Calculated properties

Compound, Case, Theory, Remark, Result
gaseous InH2(tBu), name: (tert-butyl)dihydridoindium, binary-encounter-Bethe (BEB) theory on G0W0 levels//ωB97X-D3(BJ), not checked against measurements, total ionisation cross section σ_ion for 10 eV electrons 0.239 Å²; total ionisation cross section σ_ion for 12 eV electrons 0.912 Å²; total ionisation cross section σ_ion for 15 eV electrons 2.77 Å²; total ionisation cross section σ_ion for 20 eV electrons 6.73 Å²; total ionisation cross section σ_ion for 30 eV electrons 12.2 Å²; total ionisation cross section σ_ion for 50 eV electrons 16.6 Å²
gaseous Pd(PF3)3, name: tris(trifluorophosphine)palladium, binary-encounter-Bethe (BEB) theory on G0W0 levels//ωB97X-D3(BJ), not checked against measurements, total ionisation cross section σ_ion for 10 eV electrons 0.0855 Å²; total ionisation cross section σ_ion for 12 eV electrons 0.784 Å²; total ionisation cross section σ_ion for 15 eV electrons 2.05 Å²; total ionisation cross section σ_ion for 20 eV electrons 5.23 Å²; total ionisation cross section σ_ion for 30 eV electrons 12.3 Å²; total ionisation cross section σ_ion for 50 eV electrons 19.6 Å²
gaseous SnMe3(GeH3), name: (germyl)trimethyltin, binary-encounter-Bethe (BEB) theory on G0W0 levels//ωB97X-D3(BJ), not checked against measurements, total ionisation cross section σ_ion for 10 eV electrons 0.125 Å²; total ionisation cross section σ_ion for 12 eV electrons 1.09 Å²; total ionisation cross section σ_ion for 15 eV electrons 3.61 Å²; total ionisation cross section σ_ion for 20 eV electrons 8.55 Å²; total ionisation cross section σ_ion for 30 eV electrons 14.8 Å²; total ionisation cross section σ_ion for 50 eV electrons 18.9 Å²
gaseous Fe(NO)2, name: dinitrosyliron, binary-encounter-Bethe (BEB) theory on Hartree-Fock orbitals with an ωB97M-V threshold, not checked against measurements; its ionization threshold is unsure; spin-contaminated, total ionisation cross section σ_ion for 10 eV electrons 0.190 Å²; total ionisation cross section σ_ion for 12 eV electrons 0.493 Å²; total ionisation cross section σ_ion for 15 eV electrons 1.11 Å²; total ionisation cross section σ_ion for 20 eV electrons 2.38 Å²; total ionisation cross section σ_ion for 30 eV electrons 4.86 Å²; total ionisation cross section σ_ion for 50 eV electrons 7.37 Å²
gaseous Li(OH), name: hydroxolithium, binary-encounter-Bethe (BEB) theory on G0W0 levels//ωB97X-D3(BJ), not checked against measurements, total ionisation cross section σ_ion for 10 eV electrons 0.199 Å²; total ionisation cross section σ_ion for 12 eV electrons 0.671 Å²; total ionisation cross section σ_ion for 15 eV electrons 1.34 Å²; total ionisation cross section σ_ion for 20 eV electrons 2.32 Å²; total ionisation cross section σ_ion for 30 eV electrons 3.48 Å²; total ionisation cross section σ_ion for 50 eV electrons 4.39 Å²
gaseous ZrCpBr3, name: tribromo(cyclopentadienyl)zirconium, binary-encounter-Bethe (BEB) theory on G0W0 levels//ωB97X-D3(BJ), not checked against measurements, total ionisation cross section σ_ion for 10 eV electrons 0.113 Å²; total ionisation cross section σ_ion for 12 eV electrons 1.82 Å²; total ionisation cross section σ_ion for 15 eV electrons 6.31 Å²; total ionisation cross section σ_ion for 20 eV electrons 13.2 Å²; total ionisation cross section σ_ion for 30 eV electrons 21.9 Å²; total ionisation cross section σ_ion for 50 eV electrons 28.1 Å²
gaseous WHF, name: fluorohydridotungsten, binary-encounter-Bethe (BEB) theory on Hartree-Fock orbitals with an ωB97M-V threshold, not checked against measurements, total ionisation cross section σ_ion for 10 eV electrons 0.147 Å²
gaseous SiCl3(OPh), name: trichloro(phenoxy)silane, binary-encounter-Bethe (BEB) theory on G0W0 levels//ωB97X-D3(BJ), not checked against measurements, total ionisation cross section σ_ion for 10 eV electrons 0.180 Å²; total ionisation cross section σ_ion for 12 eV electrons 0.828 Å²; total ionisation cross section σ_ion for 15 eV electrons 3.55 Å²; total ionisation cross section σ_ion for 20 eV electrons 9.61 Å²; total ionisation cross section σ_ion for 30 eV electrons 18.4 Å²; total ionisation cross section σ_ion for 50 eV electrons 25.7 Å²
gaseous TiI2, name: titanium diiodide, binary-encounter-Bethe (BEB) theory on G0W0 levels//ωB97X-D3(BJ), not checked against measurements, total ionisation cross section σ_ion for 10 eV electrons 0.0892 Å²; total ionisation cross section σ_ion for 12 eV electrons 2.08 Å²; total ionisation cross section σ_ion for 15 eV electrons 5.27 Å²; total ionisation cross section σ_ion for 20 eV electrons 9.03 Å²; total ionisation cross section σ_ion for 30 eV electrons 13.1 Å²; total ionisation cross section σ_ion for 50 eV electrons 15.2 Å²
gaseous FeI2(CO)4, name: tetracarbonyldiiodoiron, binary-encounter-Bethe (BEB) theory on Hartree-Fock orbitals with an ωB97M-V threshold, not checked against measurements, total ionisation cross section σ_ion for 10 eV electrons 0.303 Å²; total ionisation cross section σ_ion for 12 eV electrons 2.32 Å²
gaseous Ga(OH), name: hydroxogallium, binary-encounter-Bethe (BEB) theory on G0W0 levels//ωB97X-D3(BJ), not checked against measurements, total ionisation cross section σ_ion for 10 eV electrons 0.0616 Å²; total ionisation cross section σ_ion for 12 eV electrons 0.389 Å²; total ionisation cross section σ_ion for 15 eV electrons 1.13 Å²; total ionisation cross section σ_ion for 20 eV electrons 2.24 Å²; total ionisation cross section σ_ion for 30 eV electrons 3.70 Å²; total ionisation cross section σ_ion for 50 eV electrons 5.05 Å²
gaseous NiI(NH2), name: amidoiodonickel, binary-encounter-Bethe (BEB) theory on G0W0 levels//ωB97X-D3(BJ), not checked against measurements, total ionisation cross section σ_ion for 10 eV electrons 0.256 Å²; total ionisation cross section σ_ion for 12 eV electrons 1.35 Å²; total ionisation cross section σ_ion for 15 eV electrons 3.17 Å²; total ionisation cross section σ_ion for 20 eV electrons 5.68 Å²; total ionisation cross section σ_ion for 30 eV electrons 8.90 Å²; total ionisation cross section σ_ion for 50 eV electrons 11.2 Å²